Crystal	Symmetry	System	Functional	Remark	Barrier to migration parallel to the (001) plane [eV]	Upper bound on the 3D migration barrier [eV]	Highest saddle-point energy for solute jumps, relative to the most stable solute–vacancy pair [eV]
VN	P-6m2	Hf migration by the vacancy mechanism, on V's site, paired with a vacancy of V	optB86b-vdW on r2SCAN geometries	not checked against measurements; a structure wasn't relaxed in its final electronic state; activation energies built on it missed their lab check	2.81	3.02	2.14